Computed values

r2SCAN ΔSCF on r2SCAN+rVV10 geometries run on bare Si(100) p(2×2) surface with tilted dimers, Cl atom (in CH3Cl2Si; bonded to Si; one of 2 alike) of reacted SiMeCl3 (split into CH3Cl2Si (on Si) and Cl (on Si)), adsorption density 0.85 nm⁻² (remark: not checked against measurements; other products may be lower) finished: core-level Cl 2p3/2 binding-energy shift (relative to Cl bonded to Si in gaseous SiMeCl3) = -1.57 eV, initial-state part of the Cl 2p3/2 shift (relative to Cl bonded to Si in gaseous SiMeCl3) = 0.17 eV, final-state (screening) part of the Cl 2p3/2 shift (relative to Cl bonded to Si in gaseous SiMeCl3) = -1.74 eV